Calculated properties

crystal, space group, case, functional, remark, conduction band minimum below the vacuum level [eV]
YSeO3F, P21/m, "(010) surface, 7.0 Å film", GGA-PBEsol, -, 2.59
Cs2TlVF6, -, "(110) slab, roughly 13 Å in thickness, outermost F sites occupied by Cl", r²SCAN, -, 4.37
KNaPdSe2, Cmc21, "(110) surface, 3.6 Å film", HSE, -, 2.30
CsIF6, R-3, "(11-20) surface, 4.1 Å film", AM05, -, 3.52
YAgS2 (100) surface, C2/m, 13.0 Å slab, r²SCAN+D3(BJ)-ATM+SOC, -, 2.65
Mg2Pb2SnS5 (11-20) surface, R-3m, 3.9 Å slab, HSE, -, 2.78
silver orthotellurate (11-20) surface, R-3, 10.3 Å slab, r²SCAN, -, 4.65
NaLaSe2 (10-10) surface, R-3m, 12.5 Å slab, r²SCAN, -, 2.77
BaZn2Bi2 (10-11) surface, P-3m1, 7.2 Å slab, r²SCAN+SOC, -, 3.33
HgZn2S3, -, "(11-20) slab, slab thickness of about 8 Å, indexed in the ordered cell, S atoms nearest the surface replaced with Te", HSEsol, -, 3.59
Na2ThF6, P321, "(10-10) surface, 5.2 Å film", HISS, -, 0.85
LiSnBr3, -, two-dimensional structure, TASK, -, 2.67
Si2Se, Cmcm, "two-dimensional structure, 3-layer-thick film", mTASK, -, 4.07
ZrPtSSe3, Pm, "two-dimensional structure, 3-layer-thick film", LDA, doubtful, 5.11
TiS2I2, C2/m, "sheet, 2 layers", HSE12s, -, 4.69
LuInO3 (001) surface, Pnma, 10.8 Å slab, HSE, -, 3.62
InGaNSb (100) surface, Pmn21, 9.6 Å slab, LDA, -, 4.57
ordered Mg0.2Cd0.8Se (100) surface, I-4, 19.1 Å slab, BEEF-vdW, -, 5.19
RbClF (100) surface, I4/mmm, 7.9 Å slab, MS-PBEl, -, 2.23
UPb2TeO8 (001) surface, P21/c, 11.9 Å slab, HSE, -, 2.97
CoVO4 (001) surface, C2/m, 11.8 Å slab, GGA-PBEsol, -, 5.74
Hf2TiSnS8, C2/m, "two-dimensional structure, 1-layer-thick film", rVV10, -, 5.92
Mg2PbS3, -, "(11-20) slab, ≈8-Å-thick layer, indices in the ordered crystal's lattice basis", GGA-PBEsol, -, 3.27
Hf2PtS3Se3, Cm, "two-dimensional structure, 2-layer-thick film", HSE06+D3, doubtful, 4.60
Sb4Te3, R-3m, "(11-20) surface, 8.6 Å film", GGA-PBEsol, -, 4.39
KNa2P, -, "(110) film, about 8 Å thick (on the ordered crystal's own axes)", TASK, -, 0.78
alpha-cristobalite GeO2, P41212, "(101) surface, 8.2 Å film", GGA-PBEsol, -, 5.25
Fe2P2O7, -, "(010) film, about 12 Å thick", HISS, doubtful, 2.13
α-osmium tetraphosphide (010) surface, -, 18.7 Å slab, MVS, -, 5.01
La2ZnVO6 (11-20) surface, R-3, 8.4 Å slab, HSE12, doubtful: this k-mesh is coarse for a metal, 2.45
RbCl2F (110) surface, P4/mmm, 8.4 Å slab, r²SCAN, -, 3.69
HgTeSe2, -, "S at the Se position (S_Se) in a sheet, 1/24 substitution", HSE12, -, 3.60